Calculated properties

crystal & system & theory & remark & result \\
\hline
gas-phase formation of SiH$_{2}$INHC(CH$_{3}$)$_{3}$ and HI from SiH$_{2}$I$_{2}$ and (CH$_{3}$)$_{3}$CNH$_{2}$ by protonolysis & - & PW6B95-D3(BJ)//ωB97X-D3(BJ) & - & ΔH$_{r}$(T = 298 K) 9.6 kJ mol⁻¹ \\
gas-phase reaction Rh(Me-amd)(CO)$_{2}$ + HBr → RhH(Me-amd)Br(CO)$_{2}$ & Me-amd: N,N'-dimethylacetamidinate & r2SCAN-D4//ωB97X-D3(BJ) & the same calculation in ωB97M-V missed its lab check on transition metals' reaction enthalpies; the path may end in a higher isomer of the product & ΔH$_{r}$(T = 298 K) -54.0 kJ mol⁻¹ \\
gas-phase abstraction Co(EtCp)2 + CH3 → Co(cyclo[C(CH2CH2)CHCHCHCH])(EtCp) + CH4 & - & ωB97M-V//ωB97X-D3(BJ) & this method missed its lab check on transition metals' reaction enthalpies; a species has a lower, rearranged form & ΔH$_{r}$(T = 298 K) -17.0 kJ mol⁻¹; ΔG of reaction at 100 °C and 1 bar -18.5 kJ mol⁻¹; ΔG of reaction at 200 °C and 1 bar -18.8 kJ mol⁻¹; ΔG of reaction at 300 °C and 1 bar -19.1 kJ mol⁻¹; ΔG of reaction at 400 °C and 1 bar -19.5 kJ mol⁻¹ \\
homogeneous gas-phase silylation step RuOF$_{4}$ + Si$_{2}$Cl$_{6}$ → RuO(SiCl$_{3}$)F$_{3}$ + SiCl$_{3}$F & - & CCSD(T)//ωB97X-D3(BJ) & not checked against measurements; a species has a lower, rearranged form & ΔH$_{r}$(T = 298 K) -245.4 kJ mol⁻¹ \\
ligand redistribution GeH$_{3}$CH$_{2}$CH$_{3}$(g) + Zn(C$_{2}$H$_{5}$)$_{2}$(g) → GeH$_{2}$(CH$_{2}$CH$_{3}$)$_{2}$(g) + ZnH(C$_{2}$H$_{5}$)(g) & - & PBE0-D3(BJ)//ωB97X-D3(BJ) & not checked against measurements & ΔH$_{r}$(T = 298 K) -12.7 kJ mol⁻¹ \\
homogeneous gas reaction SiH$_{3}$N(CH$_{3}$)$_{2}$ + GeH$_{2}$ → CH$_{3}$N(CH$_{3}$)SiH$_{2}$GeH$_{3}$ (bond insertion) & - & r2SCAN-D4//ωB97X-D3(BJ) & - & ΔH$_{r}$(T = 298 K) -192.4 kJ mol⁻¹ \\
gas-phase oxidative addition Ru(PhEt) + H2S → RuH(PhEt)(SH) & PhEt: ethylbenzene & ωB97M-V//ωB97X-D3(BJ) (ωB97X-V for some structures) & this method missed its lab check on transition metals' reaction enthalpies & ΔH$_{r}$(T = 298 K) -227.2 kJ mol⁻¹; ΔG of reaction at 100 °C and 1 bar -164.2 kJ mol⁻¹; ΔG of reaction at 200 °C and 1 bar -146.9 kJ mol⁻¹; ΔG of reaction at 300 °C and 1 bar -129.7 kJ mol⁻¹; ΔG of reaction at 400 °C and 1 bar -112.6 kJ mol⁻¹ \\
ligand redistribution Zr(CH$_{3}$)$_{2}$F$_{2}$(g) + Al(CH$_{3}$)$_{3}$(g) → Zr(CH$_{3}$)$_{3}$F(g) + Al(CH$_{3}$)$_{2}$F(g) & - & r2SCAN-D4//ωB97X-D3(BJ) & not checked against measurements & ΔH$_{r}$(T = 298 K) 34.2 kJ mol⁻¹ \\
gas-phase abstraction reaction of Nb(CH$_{3}$)$_{3}$Cl$_{2}$ with NH$_{2}$ to give Nb(CH$_{2}$)(CH$_{3}$)$_{2}$Cl$_{2}$ and NH$_{3}$ & - & ωB97M-V//ωB97X-D3(BJ) & this method missed its lab check on transition metals' reaction enthalpies; a species has a lower, rearranged form & ΔH$_{r}$(T = 298 K) -41.9 kJ mol⁻¹; ΔG of reaction at 100 °C and 1 bar -46.3 kJ mol⁻¹; ΔG of reaction at 200 °C and 1 bar -47.8 kJ mol⁻¹; ΔG of reaction at 300 °C and 1 bar -49.3 kJ mol⁻¹; ΔG of reaction at 400 °C and 1 bar -50.9 kJ mol⁻¹ \\
gas-phase abstraction reaction of CoCl$_{2}$ with SiCl$_{3}$ to give CoCl and SiCl$_{4}$ & - & PBE0-D3(BJ)//ωB97X-D3(BJ) & the same calculation in ωB97M-V missed its lab check on transition metals' reaction enthalpies & ΔH$_{r}$(T = 298 K) -45.6 kJ mol⁻¹ \\
gas-phase ligand exchange Ru(acac)2(CO)2 + BH3 → RuH(acac)(CO)2 + BH2OC(CH3)(CHC(CH3)(O)) & acac: acetylacetonate & PBE0-D3(BJ)//ωB97X-D3(BJ) & not checked against measurements & ΔH$_{r}$(T = 298 K) -131.1 kJ mol⁻¹ \\
gas-phase reaction of ScBr3 with (CH3)2NNH2 to form Sc(CH3N(CH3)NH)Br2 by proton transfer and HBr elimination & - & PW6B95-D3(BJ)//ωB97X-D3(BJ) & the same calculation in ωB97M-V missed its lab check on transition metals' reaction enthalpies & ΔH$_{r}$(T = 298 K) 10.0 kJ mol⁻¹ \\
the gas-phase abstraction Ti(CH3)Cl3 + NH2 → Ti(CH2)Cl3 + NH3 & - & ωB97M-V//ωB97X-D3(BJ) & this method missed its lab check on transition metals' reaction enthalpies & ΔH$_{r}$(T = 298 K) -31.6 kJ mol⁻¹; ΔG of reaction at 100 °C and 1 bar -40.5 kJ mol⁻¹; ΔG of reaction at 200 °C and 1 bar -42.4 kJ mol⁻¹; ΔG of reaction at 300 °C and 1 bar -44.3 kJ mol⁻¹; ΔG of reaction at 400 °C and 1 bar -46.0 kJ mol⁻¹ \\
gas-phase metathesis Ni(C3H5)(C5H5) + SiH(CH$_{3}$)$_{3}$ → NiH(C5H5) + Si(CH$_{2}$CHCH$_{2}$)(CH$_{3}$)$_{3}$ & - & PW6B95-D3(BJ)//ωB97X-D3(BJ) & not checked against measurements & ΔH$_{r}$(T = 298 K) 91.6 kJ mol⁻¹ \\
the gas-phase abstraction Cu(dmap)2 + H → Cu(CH3N(CH3)CH2C(CH3)O)(dmap) + H2 & dmap: 1-dimethylamino-2-propoxide & ωB97M-V//ωB97X-D3(BJ) & this method missed its lab check on transition metals' reaction enthalpies & ΔH$_{r}$(T = 298 K) -160.5 kJ mol⁻¹; ΔG of reaction at 100 °C and 1 bar -172.7 kJ mol⁻¹; ΔG of reaction at 200 °C and 1 bar -175.8 kJ mol⁻¹; ΔG of reaction at 300 °C and 1 bar -178.8 kJ mol⁻¹; ΔG of reaction at 400 °C and 1 bar -181.9 kJ mol⁻¹ \\
ligand redistribution Al(CH$_{3}$)$_{2}$Cl(g) + SiH(CH$_{3}$)$_{3}$(g) → AlH(CH$_{3}$)Cl(g) + Si(CH$_{3}$)$_{4}$(g) & - & PW6B95-D3(BJ)//ωB97X-D3(BJ) & not checked against measurements & ΔH$_{r}$(T = 298 K) 3.8 kJ mol⁻¹ \\
gas-phase HBr activation by Rh(CH$_{2}$CHCH$_{2}$)(CO)$_{2}$ through oxidative addition to yield RhH(CH$_{2}$CHCH$_{2}$)Br(CO)$_{2}$ & - & CCSD(T)//ωB97X-D3(BJ) & the same calculation in ωB97M-V missed its lab check on transition metals' reaction enthalpies; the path may end in a higher isomer of the product & ΔH$_{r}$(T = 298 K) -49.4 kJ mol⁻¹ \\
the gas-phase protolysis Si(CH3)(OH)3 + H2O → Si(OH)4 + CH4 & - & PBE0-D3(BJ)//ωB97X-D3(BJ) & - & ΔH$_{r}$(T = 298 K) -107.0 kJ mol⁻¹ \\
gas-phase ligand exchange Rh(hfac)(CO)2 + Zn(C2H5)2 → Rh(C2H5)(CO)2 + Zn(C2H5)(hfac) & hfac: hexafluoroacetylacetonate & PW6B95-D3(BJ)//ωB97X-D3(BJ) & not checked against measurements & ΔH$_{r}$(T = 298 K) -8.3 kJ mol⁻¹ \\
ligand redistribution SiBr$_{4}$(g) + SiH(CH$_{3}$)$_{3}$(g) → SiHBr$_{3}$(g) + SiBr(CH$_{3}$)$_{3}$(g) & - & PBE0-D3(BJ)//ωB97X-D3(BJ) & not checked against measurements & ΔH$_{r}$(T = 298 K) -31.5 kJ mol⁻¹ \\
the gas-phase protolysis Ti(N(CH3)2)3Cp + HCOOH → Ti(N(CH3)2)3(HCOO) + CpH & - & ωB97M-V//ωB97X-D3(BJ) & this method missed its lab check on transition metals' reaction enthalpies & ΔH$_{r}$(T = 298 K) -27.0 kJ mol⁻¹; ΔG of reaction at 100 °C and 1 bar -34.0 kJ mol⁻¹; ΔG of reaction at 200 °C and 1 bar -35.5 kJ mol⁻¹; ΔG of reaction at 300 °C and 1 bar -36.8 kJ mol⁻¹; ΔG of reaction at 400 °C and 1 bar -38.0 kJ mol⁻¹ \\
the gas-phase protolysis ZnCl2 + (CH3)3CNH2 → Zn((CH3)3CNH)Cl + HCl & - & PW6B95-D3(BJ)//ωB97X-D3(BJ) & - & ΔH$_{r}$(T = 298 K) 103.3 kJ mol⁻¹ \\
the gas-phase protolysis MoO(CH3O)Cl3 + CH3OH → MoO(CH3O)2Cl2 + HCl & - & r2SCAN-D4//ωB97X-D3(BJ) & the same calculation in ωB97M-V missed its lab check on transition metals' reaction enthalpies & ΔH$_{r}$(T = 298 K) -31.9 kJ mol⁻¹ \\
gas-phase abstraction reaction of Al(CH$_{3}$)$_{3}$ with NH$_{2}$ to give Al(CH$_{2}$)(CH$_{3}$)$_{2}$ and NH$_{3}$ & - & CCSD(T)//ωB97X-D3(BJ) & - & ΔH$_{r}$(T = 298 K) -38.7 kJ mol⁻¹ \\